Task: estimate the a collision-limit estimate on ωB97M(2)//PBE0-D3(BJ) result for the gas-phase reaction MoCp(allyl)(CO)2 → MoCp(allyl)(CO) + CO (remark: not checked against measurements; a ground state's spin is unsure).
Answer: upper-limit estimate of log10(k∞ / s⁻¹) at T = 200 °C -4.1, upper-limit estimate of log10(k∞ / s⁻¹) at T = 300 °C -0.2 and upper-limit estimate of log10(k∞ / s⁻¹) at T = 400 °C 2.6